Calculated properties

Q: What does HSE06 give for cubic ZrPtPdZn (F-43m)?
A: The bulk modulus is 165 GPa.

Task: estimate the PET-OMat-S+D3(BJ) (machine-learned potential) result for orthorhombic Sr2ZnPAs (Cmc21).
Answer: bulk modulus 48 GPa

Task: estimate the MACE-MPA-0 (machine-learned potential) result for hexagonal Ca3Ag (P-6m2).
Answer: bulk modulus 21 GPa

Task: estimate the SevenNet-0 (machine-learned potential) result for rhombohedral Zn2BiSbO6 (R-3).
Answer: bulk modulus 129 GPa

Task: estimate the r²SCAN result for triclinic Ag2AlBTeSe3 (P1).
Answer: bulk modulus 56 GPa

Task: estimate the PET-OMat-S (machine-learned potential) result for monoclinic Ba3Sr3Se2Te4 (C2).
Answer: bulk modulus 32 GPa

Q: What does PBEsol give for tetragonal Ta3W2Co (P4/mmm)?
A: The bulk modulus is 254 GPa.

Task: estimate the MACE-MPA-0 (machine-learned potential) result for RbNaOsO4 (I-4).
Answer: bulk modulus 25 GPa